{"formula": "Cs5CuPoO2", "sg": "P4/mmm", "xc": "r²SCAN+rVV10", "average atomic basin volume of cesium from Bader analysis [Å3]": 38.8, "average atomic basin volume of copper from Bader analysis [Å3]": 26.1, "average atomic basin volume of polonium from Bader analysis [Å3]": 64.3, "average atomic basin volume of oxygen from Bader analysis [Å3]": 17.3}
{"formula": "TlMn3S5", "sg": "P-1", "xc": "HSE06 hybrid DFT", "calculated energy gap [eV]": 0.31}
{"formula": "CaFeIr", "sg": "Imma", "xc": "r2SCAN meta-GGA", "bulk elastic modulus [GPa]": 119}
{"formula": "In4Sn5", "sg": "C2/m", "xc": "r2SCAN meta-GGA", "In 5s orbital occupancy per atom": 1.3, "occupied In 5s band center relative to the Fermi level [eV]": -4.91, "In 5p orbital occupancy per atom": 1.8, "occupied In 5p band center relative to the Fermi level [eV]": -3.59, "Sn 5s orbital occupancy per atom": 1.5, "occupied Sn 5s band center relative to the Fermi level [eV]": -6.80}